Calculated properties

When GdTl3 (space group Pm-3m) is calculated with r²SCAN, the E_form is -0.3 eV per atom. Experiment gives it a formation enthalpy of -35.22 kcal/mol (AuCu3 type, 298 K, DTA). When a (010)-oriented surface of NaAu4Ga2 (space group P21/c) is calculated with r²SCAN, the work function φ is 3.8 eV. We ran r²SCAN on a (012)-oriented surface of PaHfCo2 (space group P21/m) (treated as non-magnetic) and found that its surface energy γ is 1.7 J/m². We ran r²SCAN+rVV10 on a (131)-oriented surface of LaCu2Sb2 (space group Cmcm) and found that its surface energy γ is 1.0 J/m².